Calculated properties

Tl₂GeAs₂Te₆ (P3̄) by r2SCAN+rVV10 => As–Te nearest-neighbor distance 2.63 Å, Ge–Te nearest-neighbor distance 2.79 Å, Tl–Te nearest-neighbor distance 3.36 Å
Zr₂TiCo₃ (Imma) by DFT-r2SCAN => Ti–Co nearest-neighbor distance 2.58 Å, Zr–Co nearest-neighbor distance 2.68 Å
CaCu8Zn3 (P3m1) by DFT-r2SCAN => Cu–Cu nearest-neighbor distance 2.38 Å, Cu–Zn nearest-neighbor distance 2.66 Å, Ca–Cu nearest-neighbor distance 2.86 Å
MgPd₃B (Cc) by DFT-r2SCAN => Pd–B nearest-neighbor distance 2.08 Å, Mg–Pd nearest-neighbor distance 2.63 Å